r2SCAN run on Ca2Pd3Al4Ge (P-4m2), Si substituting for Al (site 3 of 3), 12.5% Si finished: lattice constant a = 4.199 angstrom, c-axis length = 10.69 angstrom, average bond length at the dopant site (5 nearest neighbors) = 2.480 angstrom, volumetric strain based on volume per atom = -1.014 %